DFT results

Sr2LuCr3O8 in P4/mmm
functional: PBE+U
calculated E_CBM − E_VBM over the mesh k-points only (may exceed the true Eg, taken as 0 if below 0.1 eV): 0.00 eV

CsK2Mn2O4 in Fddd
functional: r2SCAN meta-GGA
calculated E_CBM − E_VBM over the mesh k-points only (may exceed the true Eg, taken as 0 if below 0.1 eV): 0.00 eV

tetragonal Cs2BaV4O12 in P4/mmm
functional: r2SCAN meta-GGA
calculated E_CBM − E_VBM over the mesh k-points only (may exceed the true Eg, taken as 0 if below 0.1 eV): 2.93 eV

tetragonal SrTlV2F11 in I4/m
functional: r2SCAN meta-GGA
calculated E_CBM − E_VBM over the mesh k-points only (may exceed the true Eg, taken as 0 if below 0.1 eV): 1.13 eV